Calculated properties

a mean-field microkinetic model on r2SCAN+rVV10//rev-vdW-DF2 (worse than guessing on published processes) run on thermal ALD of ScSi on Sc/Si-terminated ScSi(010) (axes c < a < b) from Sc(Me-amd)3, then SiH3N(CH3)2, doses: 10 Pa for 2 s then 100 Pa for 10 s, with 5 s purges, Me-amd: N,N'-dimethylacetamidinate (remark: this model missed its lab check; the model has no silicide that is richer in Si; the model has no sink for the precursor's carbon, so any that stays limits growth; no growth of ScSi, with solid SiC favoured; that may be false, as this functional puts deposition too far uphill) finished: net number of Sc atoms deposited per unit area per cycle at 100 °C = 0.00 atoms/nm², net number of Sc atoms deposited per unit area per cycle at 300 °C = 0.00 atoms/nm², net number of Sc atoms deposited per unit area per cycle at 400 °C = 0.0083 atoms/nm²